Q: What does r²SCAN+U give for Ca2NiNbO6 [P21/m]?
A: The second-order elastic constant C11 is 252 GPa, the second-order elastic constant C12 is 110 GPa, the second-order elastic constant C13 is 104 GPa, the second-order elastic constant C22 is 288 GPa, the second-order elastic constant C23 is 109 GPa and the second-order elastic constant C33 is 248 GPa.

Q: What does r2SCAN meta-GGA give for Mo10Ag6O33 [P-1]?
A: The second-order elastic constant C11 is 163 GPa, the second-order elastic constant C12 is 37.2 GPa, the second-order elastic constant C13 is 54.3 GPa, the second-order elastic constant C22 is 73.3 GPa, the second-order elastic constant C23 is 38.6 GPa and the second-order elastic constant C33 is 109 GPa.

Q: What does r²SCAN+rVV10 give for FeS [Cmme]?
A: The second-order elastic constant C44 is 15.0 GPa, the second-order elastic constant C55 is 13.2 GPa and the second-order elastic constant C66 is 22.6 GPa.

Q: What does r²SCAN+U give for NiSc2B4O10 [P21/c]?
A: The second-order elastic constant C11 is 396 GPa, the second-order elastic constant C12 is 104 GPa, the second-order elastic constant C13 is 104 GPa, the second-order elastic constant C22 is 364 GPa, the second-order elastic constant C23 is 133 GPa and the second-order elastic constant C33 is 462 GPa.

Q: What does r²SCAN+rVV10 give for PbNaAs [P63mc]?
A: The second-order elastic constant C11 is 59.4 GPa, the second-order elastic constant C12 is 15.5 GPa, the second-order elastic constant C13 is 20.9 GPa, the second-order elastic constant C33 is 23.8 GPa and the second-order elastic constant C44 is 15.1 GPa.

Task: estimate the r²SCAN+rVV10 result for C10H6N2O2 [P-1].
Answer: second-order elastic constant C11 17.2 GPa, second-order elastic constant C12 9.0 GPa, second-order elastic constant C13 10.6 GPa, second-order elastic constant C22 32.9 GPa, second-order elastic constant C23 12.6 GPa and second-order elastic constant C33 22.5 GPa

Task: estimate the r2SCAN meta-GGA result for Y2Au2Sn [P4/mbm].
Answer: second-order elastic constant C11 132 GPa, second-order elastic constant C12 76.2 GPa, second-order elastic constant C13 68.0 GPa, second-order elastic constant C33 127 GPa, second-order elastic constant C44 47.1 GPa and second-order elastic constant C66 43.3 GPa

Task: estimate the r2SCAN meta-GGA result for CdNi4Er [F-43m].
Answer: second-order elastic constant C11 230 GPa, second-order elastic constant C12 111 GPa and second-order elastic constant C44 80.0 GPa

Task: estimate the r²SCAN+U result for HfFeBa2O6 [Fm-3m].
Answer: second-order elastic constant C11 212 GPa, second-order elastic constant C12 123 GPa and second-order elastic constant C44 104 GPa

Q: What does r2SCAN meta-GGA give for Mn5Co6Sb [Immm]?
A: The second-order elastic constant C11 is 363 GPa, the second-order elastic constant C12 is 146 GPa, the second-order elastic constant C13 is 82.3 GPa, the second-order elastic constant C22 is 302 GPa, the second-order elastic constant C23 is 141 GPa and the second-order elastic constant C33 is 359 GPa.

Task: estimate the r²SCAN+rVV10 result for C12H8CoN8 [P-1].
Answer: second-order elastic constant C24 2.0 GPa, second-order elastic constant C25 1.2 GPa, second-order elastic constant C26 3.6 GPa, second-order elastic constant C34 6.7 GPa, second-order elastic constant C35 -0.7 GPa and second-order elastic constant C36 4.3 GPa

Task: estimate the r2SCAN meta-GGA result for ZnY4SeS2 [P2/m].
Answer: second-order elastic constant C11 130 GPa, second-order elastic constant C12 42.4 GPa, second-order elastic constant C13 55.0 GPa, second-order elastic constant C22 140 GPa, second-order elastic constant C23 60.4 GPa and second-order elastic constant C33 119 GPa

Q: What does r²SCAN+rVV10 give for C8H11NO7 [P-1]?
A: The second-order elastic constant C11 is 26.2 GPa, the second-order elastic constant C12 is 7.7 GPa, the second-order elastic constant C13 is 11.7 GPa, the second-order elastic constant C22 is 53.9 GPa, the second-order elastic constant C23 is 34.7 GPa and the second-order elastic constant C33 is 92.1 GPa.

Task: estimate the r2SCAN meta-GGA result for Tm3CeS6 [P21/m].
Answer: second-order elastic constant C11 132 GPa, second-order elastic constant C12 39.0 GPa, second-order elastic constant C13 57.0 GPa, second-order elastic constant C22 137 GPa, second-order elastic constant C23 54.2 GPa and second-order elastic constant C33 143 GPa

Task: estimate the r2SCAN meta-GGA result for Y4CNSe2 [P2/m].
Answer: second-order elastic constant C44 83.6 GPa, second-order elastic constant C55 82.7 GPa, second-order elastic constant C66 69.9 GPa, second-order elastic constant C15 -14.4 GPa, second-order elastic constant C25 14.1 GPa and second-order elastic constant C35 0.5 GPa

Q: What does r2SCAN meta-GGA give for Ni2IrSi [Fmmm]?
A: The second-order elastic constant C44 is 99.8 GPa, the second-order elastic constant C55 is 128 GPa and the second-order elastic constant C66 is 111 GPa.

Q: What does r²SCAN+rVV10 give for SnTl4S4 [P21/c]?
A: The second-order elastic constant C44 is 10.9 GPa, the second-order elastic constant C55 is 11.5 GPa, the second-order elastic constant C66 is 10.8 GPa, the second-order elastic constant C15 is 2.9 GPa, the second-order elastic constant C25 is 1.5 GPa and the second-order elastic constant C35 is 4.0 GPa.

Q: What does r2SCAN meta-GGA give for langasite-type HfGa5La3O14?
A: The second-order elastic constant C11 is 185 GPa, the second-order elastic constant C12 is 102 GPa, the second-order elastic constant C13 is 101 GPa, the second-order elastic constant C33 is 256 GPa, the second-order elastic constant C44 is 50.8 GPa and the second-order elastic constant C14 is -7.5 GPa.

Task: estimate the r2SCAN meta-GGA result for Ca2SnS3 [P-3m1].
Answer: second-order elastic constant C11 105 GPa, second-order elastic constant C12 31.2 GPa, second-order elastic constant C13 41.9 GPa, second-order elastic constant C33 103 GPa, second-order elastic constant C44 47.7 GPa and second-order elastic constant C14 13.2 GPa

Task: estimate the r2SCAN meta-GGA result for Ga6Ni6Y [Immm].
Answer: second-order elastic constant C11 241 GPa, second-order elastic constant C12 95.0 GPa, second-order elastic constant C13 89.9 GPa, second-order elastic constant C22 311 GPa, second-order elastic constant C23 90.7 GPa and second-order elastic constant C33 253 GPa

Q: What does r²SCAN+rVV10 give for In2MgTe4 [P-42m]?
A: The second-order elastic constant C11 is 44.0 GPa, the second-order elastic constant C12 is 28.7 GPa, the second-order elastic constant C13 is 22.4 GPa, the second-order elastic constant C33 is 37.8 GPa, the second-order elastic constant C44 is 19.8 GPa and the second-order elastic constant C66 is 24.6 GPa.

Q: What does r2SCAN meta-GGA give for EuHgPb [P63mc]?
A: The second-order elastic constant C11 is 80.6 GPa, the second-order elastic constant C12 is 43.9 GPa, the second-order elastic constant C13 is 23.7 GPa, the second-order elastic constant C33 is 56.1 GPa and the second-order elastic constant C44 is 31.2 GPa.

Q: What does r2SCAN meta-GGA give for Al5ZnTi6 [Cmmm]?
A: The second-order elastic constant C44 is 117 GPa, the second-order elastic constant C55 is 118 GPa and the second-order elastic constant C66 is 86.1 GPa.

Task: estimate the r2SCAN meta-GGA result for In4FeMg [Pmma].
Answer: second-order elastic constant C44 15.6 GPa, second-order elastic constant C55 18.9 GPa and second-order elastic constant C66 32.8 GPa

Task: estimate the r2SCAN meta-GGA result for Ir4TaLa2Si3 [P-4m2].
Answer: second-order elastic constant C11 234 GPa, second-order elastic constant C12 162 GPa, second-order elastic constant C13 138 GPa, second-order elastic constant C33 232 GPa, second-order elastic constant C44 74.0 GPa and second-order elastic constant C66 82.2 GPa

Q: What does r²SCAN+rVV10 give for YAsTe [Pnma]?
A: The second-order elastic constant C44 is 69.7 GPa, the second-order elastic constant C55 is 39.9 GPa and the second-order elastic constant C66 is 37.3 GPa.

Task: estimate the r2SCAN meta-GGA result for GdPtSn [Pnma].
Answer: second-order elastic constant C11 167 GPa, second-order elastic constant C12 67.4 GPa, second-order elastic constant C13 70.0 GPa, second-order elastic constant C22 179 GPa, second-order elastic constant C23 123 GPa and second-order elastic constant C33 182 GPa

Task: estimate the r2SCAN meta-GGA result for Ba2BN2F [Pnma].
Answer: second-order elastic constant C44 4.0 GPa, second-order elastic constant C55 31.3 GPa and second-order elastic constant C66 22.9 GPa

Task: estimate the r2SCAN meta-GGA result for AuPd5Sc6 [Cmmm].
Answer: second-order elastic constant C44 42.9 GPa, second-order elastic constant C55 43.2 GPa and second-order elastic constant C66 32.8 GPa

Task: estimate the r2SCAN meta-GGA result for Zr5Mn4Fe [P4/mmm].
Answer: second-order elastic constant C11 138 GPa, second-order elastic constant C12 45.5 GPa, second-order elastic constant C13 67.8 GPa, second-order elastic constant C33 89.7 GPa, second-order elastic constant C44 41.2 GPa and second-order elastic constant C66 28.0 GPa

Task: estimate the r²SCAN+rVV10 result for Sr2ZnBiAs [P21/m].
Answer: second-order elastic constant C46 -1.3 GPa

Task: estimate the r²SCAN+rVV10 result for C16H20Mo6N6O22Zn [P-1].
Answer: second-order elastic constant C11 81.2 GPa, second-order elastic constant C12 24.4 GPa, second-order elastic constant C13 25.1 GPa, second-order elastic constant C22 52.7 GPa, second-order elastic constant C23 33.9 GPa and second-order elastic constant C33 62.7 GPa